DFT results

amorphous InGaZnO4 (cooled at 270 K/ps), O atom (neighbours Ga at 1.83 Å (which has 4 O), Ga at 1.87 Å (4 O), In at 2.16 Å (5 O); 2.41 Å from the defect) at an O vacancy (charge +2; the missing O was bonded to 3 In and 1 Ga; nearest metals In at 2.2 Å, In at 2.3 Å, Ga at 2.3 Å, In at 2.7 Å and In at 3.4 Å) / r²SCAN ΔSCF (remark: not checked against measurements; a learned potential made the glass; the structure isn't a minimum in HSE06; without the cell's charged background, about 0.2 eV higher per unit of positive charge) / ΔBE(O 1s) relative to the O mean in the defect-free film 1.37 eV